{"formula": "β-Si3N4", "sg": "P63/m", "case": "Os on Si's site, net spin 2 μB at charge +2 and 1 μB at charge +1", "xc": "r²SCAN", "remark": "the spin is unsure; one charge would lose its carrier to a band; this method missed its lab check", "(+2/+1) charge transition level above the VBM [eV]": -0.18, "(+2/+1) charge transition level below the CBM [eV]": 5.17}
{"formula": "calcium difluoride", "sg": "Fm-3m", "case": "Mg_Ca", "xc": "r2SCAN with HSE06 band edges", "remark": "the carriers may be the host's own; a charge may not be stable; the host's gap may be too narrow; the carriers probably lie mostly on the host's atoms", "(0/-2) charge transition level above the VBM [eV]": 9.23, "(0/-2) charge transition level below the CBM [eV]": 0.21}
{"formula": "m-hafnium(IV) oxide", "case": "In_Hf, net spin 1 μB at charge 0 and 0 μB at charge -1", "xc": "HSE06", "remark": "the same atoms are lower as another defect", "(0/-1) charge transition level above the VBM [eV]": 0.59, "(0/-1) charge transition level below the CBM [eV]": 5.13}
{"formula": "4H-carborundum", "case": "W_i, in its lowest form at each charge", "xc": "r²SCAN", "remark": "not checked against measurements", "(+2/+1) charge transition level above the VBM [eV]": 0.81, "shift per unit pressure of the (+2/+1) defect level measured from the valence band edge, ET − EV [meV/GPa]": -4, "pressure coefficient of the depth of the (+2/+1) charge transition level below the conduction band edge [meV/GPa]": 6}
{"formula": "W adatom (on S face) on free-standing Janus 2H-WSSe monolayer", "xc": "HSE06", "remark": "the same atoms are lower as another defect; such values missed their lab check", "(0/-1) charge transition level above the VBM [eV]": 1.86, "(0/-1) charge transition level below the CBM [eV]": 0.38, "charge-state transition energy E(0/-1) on the absolute vacuum scale [eV]": -3.96, "(-1/-2) charge transition level above the VBM [eV]": 2.53, "(-1/-2) charge transition level below the CBM [eV]": -0.29, "charge-state transition energy E(-1/-2) on the absolute vacuum scale [eV]": -3.29}
{"formula": "Bi atom occupying the B lattice site of a freestanding h-BN single layer", "xc": "r2SCAN+rVV10", "remark": "such values missed their lab check", "(0/-1) charge transition level above the VBM [eV]": 4.69, "charge-state transition energy E(0/-1) on the absolute vacuum scale [eV]": -1.35}
{"formula": "Dy2O3", "sg": "Ia-3", "case": "P on Dy's site, on the 8a site with 6 O neighbours at a mean 2.28 Å", "xc": "DD-RSH-CAM", "remark": "the host's gap may be too wide; 4f levels left out", "(+2/0) charge transition level above the VBM [eV]": 4.45, "(+2/0) charge transition level below the CBM [eV]": 2.29}
{"formula": "Ta on Mo's site beside O on S's site in free-standing monolayer 2H-MoS2", "xc": "rev-vdW-DF2", "remark": "such values missed their lab check", "(+1/0) charge transition level above the VBM [eV]": -0.25, "(+1/0) charge transition level below the CBM [eV]": 1.97, "charge-state transition energy E(+1/0) on the absolute vacuum scale [eV]": -6.41, "(0/-1) charge transition level above the VBM [eV]": 0.60, "(0/-1) charge transition level below the CBM [eV]": 1.13, "charge-state transition energy E(0/-1) on the absolute vacuum scale [eV]": -5.56}
{"formula": "diamond cubic Si", "sg": "Fd-3m", "case": "F on Si's site", "xc": "G₀W₀@r2SCAN + r2SCAN relaxation energies", "remark": "not converged with the cell's size; not checked against measurements", "(+1/0) charge transition level above the VBM [eV]": 0.61, "(0/-1) charge transition level above the VBM [eV]": 1.14}
{"formula": "sphalerite zinc monoselenide", "case": "Li_i", "xc": "DD-RSH-CAM + a hydrogenic model with r2SCAN's band mass", "remark": "a lower state may be missing; this method missed its lab check", "(+1/0) charge transition level above the VBM [eV]": 3.06, "(+1/0) charge transition level below the CBM [eV]": 0.02, "measured": "ZnSe (F-43m): defect level below the conduction band 26 meV, or 0.026 eV (for Li, interstitial donor)"}
{"formula": "sapphire (aluminum(III) oxide)", "case": "Br_O, net spin 2 μB at charge +3 and 1 μB at charge +2", "xc": "HISS", "remark": "one charge is never the lowest (negative U); the spin is unsure; this method missed its lab check", "(+3/+2) charge transition level above the VBM [eV]": 1.15, "(+3/+2) charge transition level below the CBM [eV]": 8.30}
{"formula": "alpha-gallium sesquioxide", "sg": "R-3c", "case": "Co_i", "xc": "DD-RSH-CAM", "remark": "a lower state may be missing; less sure for a partly filled d or f shell; the host's gap may be too wide; this method missed its lab check", "(+3/+2) charge transition level above the VBM [eV]": 2.07, "(+3/+2) charge transition level below the CBM [eV]": 3.83, "(+2/+1) charge transition level above the VBM [eV]": 5.51, "(+2/+1) charge transition level below the CBM [eV]": 0.39}
{"formula": "zinc-blende gallium(III) antimonide", "sg": "F-43m", "case": "O_Sb", "xc": "DD-RSH-CAM", "remark": "an unsure finite-size correction; spin-orbit coupling matters here, and is left out; this method missed its lab check", "(+1/-1) charge transition level above the VBM [eV]": 0.26, "(+1/-1) charge transition level below the CBM [eV]": 0.75}
{"formula": "Ag-for-W substitution in a freestanding 2H-phase WS2 monolayer", "xc": "HSE06", "remark": "such values missed their lab check", "(-1/-2) charge transition level above the VBM [eV]": 2.59, "(-1/-2) charge transition level below the CBM [eV]": -0.23, "charge-state transition energy E(-1/-2) on the absolute vacuum scale [eV]": -3.52}
{"formula": "P on S's site in free-standing monolayer 1T-HfS2", "xc": "r2SCAN+rVV10", "remark": "one charge is never the lowest in HSE06 (negative U); such values missed their lab check", "(+1/0) charge transition level above the VBM [eV]": 0.28, "(+1/0) charge transition level below the CBM [eV]": 1.34, "charge-state transition energy E(+1/0) on the absolute vacuum scale [eV]": -6.43, "(0/-1) charge transition level above the VBM [eV]": 0.47, "(0/-1) charge transition level below the CBM [eV]": 1.16, "charge-state transition energy E(0/-1) on the absolute vacuum scale [eV]": -6.24}
{"formula": "alpha-quartz germanium(IV) oxide", "case": "Hf_Ge, in its lowest form at each charge", "xc": "HSEsol", "remark": "not checked against measurements", "(+1/0) charge transition level above the VBM [eV]": 0.15, "shift per unit pressure of the (+1/0) defect level measured from the valence band edge, ET − EV [meV/GPa]": 37, "pressure coefficient of the depth of the (+1/0) charge transition level below the conduction band edge [meV/GPa]": 8}